When a surface Co atom (bonded to 9 Co, and to In of the adsorbate; level with the adsorbate-free surface's top heavy atom; one of 2 alike) beside the adsorbed product of the step InMe3 → InMe2* + Me* on Co(0001) (clean surface) (surface concentration Γ = 1.19 nm⁻²) is calculated with r²SCAN on r²SCAN+rVV10 geometries (remark: the product may have lower forms), the Q_Bader of Co (ground state) is -0.10 e, the net Bader charge of the core-ionized cobalt atom, core-hole charge included is -0.18 e, the ground-state spin moment on the cobalt atom is 1.76 μ_B and the spin magnetic moment localised on the cobalt site with the core-level vacancy present is 0.46 μ_B. We ran r²SCAN on an excess Co atom in non-crystalline LaAlO3 (charge state +1, ground-state site in each structural model, averaged over models) (remark: a learned potential made the glass) and found that its net Bader charge of Co is 0.70 e and its net magnetic moment (spin) is 2 μ_B. We ran r²SCAN on r²SCAN+rVV10 geometries on a Co atom (in CoHO2; bonded to O, and to 2 O of the surface) of the adsorbed product of the step O-Co(C5H5)* + H2O2 → O-Co(OOH)* + CpH (earlier: CoCp2 binds at O-H and loses Cp as CpH) on OH-terminated α-cristobalite SiO2(101) bearing 4.9 single Si–OH groups per square nanometer (surface concentration Γ = 0.61 nm⁻²) (remark: the product may have lower forms; less sure, as electrons probably drifted into a level that the hole pulls down) and found that its net Bader charge of the core-ionized cobalt atom, core-hole charge included is 1.17 e, its spin magnetic moment localised on the cobalt site with the core-level vacancy present is 1.54 μ_B and its Bader electrons gained by the adsorbate upon core-hole creation (overestimates the charge transfer) is 0.59. When interstitial Co in NbSi2 in P6222 is calculated with r²SCAN, the Co Bader charge is -1.83 e, the local magnetic moment on Co is 0 μ_B, the defect relaxation volume is 12.5 Å³, the minimum Co-Si distance is 2.10 Å and the minimum Co-Nb distance is 2.68 Å.